SevenNet-l3i5 (machine-learned potential) run on ScNi2Si2 (I4/mmm) (remark: without LO-TO splitting) finished: maximum zone-center phonon frequency (no LO-TO splitting) = 466 cm^-1
PBEsol run on CaBeSbH (P3m1, No. 156) finished: harmonic mean of the directional hole effective masses = 0.612 m_e
HSE06 run on CaMg₂PAs (P3m1, No. 156) finished: calculated band gap = 2.02 eV
HSE06 run on ordered AlP₀.₂₅As₀.₅Sb₀.₂₅ (I4̄2m, No. 121), +3% axial strain along [100] at fixed cross-section finished: calculated band gap = 1.76 eV